First-principles data

Calculations on a calcium interstitial (Ca$_{\mathrm{i}}$) in orthorhombic CaP$_{4}$O$_{11}$ [Cmce] with r2SCAN with HSE06 band edges (remark: further charges may be stable) yield a transition level ε(2+/0) measured from the VBM of 4.02 eV and a transition level ε(2+/0) measured down from the CBM of 3.39 eV.
Calculations on the (100) surface of NbVO5 [Pnma] (ending in O over V, from the bulk band edges) with hybrid DFT (HSE06) yield an ionization energy of 9.38 eV.